Simulation summary

Q: What does r²SCAN give for Cd6ZnS2Se5 (R3m) (-3.6% biaxial strain in the (0001) plane)?
A: The CBM effective mass is 0.11 m_0.

Task: estimate the rev-vdW-DF2 result for monoclinic CdGe2Br6 (C2/m, No. 12) (remark: doubtful).
Answer: CBM effective mass 0.66 m_0

Task: estimate the r²SCAN result for Na4K2I5Cl (C2/m).
Answer: CBM effective mass 0.33 m_0

Task: estimate the r²SCAN result for HgPbS2 (P-4m2).
Answer: CBM effective mass 0.28 m_0

Q: What does TASK give for ScBN2 (R3m)?
A: The CBM effective mass is 1.36 m_0.

Task: estimate the r²SCAN result for Cs2TeCl4Br2 (I4/mmm).
Answer: CBM effective mass 0.58 m_0

Task: estimate the r2SCAN+D3(BJ) result for orthorhombic C2N2Te3 (Pnma, No. 62).
Answer: CBM effective mass 0.64 m_0

Q: What does HSE06 give for tetragonal LiNa2SbS4 (I-4, No. 82) (remark: doubtful)?
A: The CBM effective mass is 0.85 m_0.

Q: What does rev-vdW-DF2 give for monoclinic Se (C2/c, No. 15)?
A: The CBM effective mass is 0.23 m_0.

Task: estimate the TASK result for triclinic Ga2ZnSSe3 (P1, No. 1).
Answer: CBM effective mass 0.24 m_0

Task: estimate the LAK result for AgGaSTe (Ima2) (at 4.5 GPa).
Answer: CBM effective mass 0.32 m_0

Q: What does PBEsol give for monoclinic CuKRbP (P2_1/m, No. 11)?
A: The CBM effective mass is 0.38 m_0.

Q: What does HSE06+D3 give for C8H2Cl4O4 (C2/m) (remark: doubtful)?
A: The CBM effective mass is 2.06 m_0.

Task: estimate the LDA result for monoclinic Mg6S2Se3Te (Pm, No. 6).
Answer: CBM effective mass 0.19 m_0

Q: What does HSE06 give for RbLiTeBr4Cl2 (C2)?
A: The CBM effective mass is 1.33 m_0.

Q: What does PBEsol give for orthorhombic CuLaO3 (Ama2, No. 40)?
A: The CBM effective mass is 2.75 m_0.

Q: What does GLLB-SC give for beta-Li3N (P63/mmc)?
A: The CBM effective mass is 0.43 m_0.

Q: What does HSE06 give for CsMnBr3 (P63/mmc) (+1% biaxial strain in the (0001) plane) (remark: not the ground state)?
A: The CBM effective mass is 1.10 m_0.

Task: estimate the r²SCAN result for InBiSb2O8 (I-4).
Answer: CBM effective mass 1.32 m_0

Q: What does PBEsol give for trigonal La2STeH2 (P-3m1, No. 164) (+1% [1-100] uniaxial strain)?
A: The CBM effective mass is 0.31 m_0.

Task: estimate the BEEF-vdW result for triclinic Cu4B4TeSSe6 (P1, No. 1).
Answer: CBM effective mass 0.31 m_0

Task: estimate the HSE06 result for orthorhombic ZnBa3O4 (Amm2, No. 38).
Answer: CBM effective mass 0.43 m_0

Q: What does r2SCAN+D3(BJ) give for monoclinic Sn2S3Se (C2/m, No. 12) (+2% (001) biaxial strain, out-of-plane dimension fixed)?
A: The CBM effective mass is 0.42 m_0.

Q: What does HSE06 give for GeBi2Te4 (R-3m) (+1% biaxial strain in the (10-10) plane)?
A: The CBM effective mass is 0.12 m_0.